DFT results

We ran GGA-PBEsol on CsCl-type ZnEr and found that its density of states within about 0.2 eV of the Fermi level is 2.349 states/eV per atom, its mean Fermi velocity is 1.238 10⁵ m/s, its spin polarisation near the Fermi level is -74.91 % and its largest spin moment on one atom is 2.435 μB.
When Ga2TaScAs2 (space group F222) is calculated with SevenNet-l3i5 (machine-learned potential), the shear modulus (Hill average) is 42.26 GPa and the Young's modulus (Hill average) is 113.7 GPa.
When BaPtBi (space group P213) is calculated with PET-OMat-S (machine-learned potential), the longitudinal speed of sound in a polycrystal is 2.590 km/s, the transverse speed of sound in a polycrystal is 1.062 km/s and the elastic Debye temperature is 111.3 K.
When SnGeSiN4 (space group Pm) ((001) in-plane biaxial strain of -1%) is calculated with PET-OMAD-S (machine-learned potential), the volume is 12.9 Å³/atom.
When SnSSe (space group P3m1) (40% unlike-species pairs, P3m1 ordering) is calculated with PBE+D3(BJ), the energy of formation is -0.45 eV/atom.
We ran GGA-PBEsol on Fe7Pt8Ni (space group Cmmm) (-1% biaxial strain in the (001) plane) and found that its net moment is 1.45 μB/atom.
We ran GGA-PBEsol on AuPt (space group P4/mmm) ((110) in-plane biaxial strain of -1%) (remark: without LO-TO splitting) and found that its top optical phonon is 181 cm-1.
When ScInN2 (space group P3m1) is calculated with r²SCAN, the theoretical band gap is 1.56 eV.
We ran DFT-LDA on Cu2ZnCa3O6 (space group P2/m) and found that its volume is 11.3 Å³/atom.
We ran PET-OMat-S (machine-learned potential) on Mg3HgSeTe3 (space group R3m) and found that its shear modulus (Hill average) is 12.70 GPa, its Young's modulus (Hill average) is 34.08 GPa, its elastic constant C11 is 57.90 GPa, its elastic constant C12 is 28.93 GPa, its elastic constant C13 is 22.46 GPa and its elastic constant C33 is 59.49 GPa.
We ran HSE on a 2D form of BiSb3S3Te3 (biaxial in-plane strain ε = +1.5%) (remark: doubtful) and found that its electron affinity is 4.32 eV.
When TiAs (space group P63/mmc) is calculated with DFT-LDA, the volume is 16.4 Å³/atom.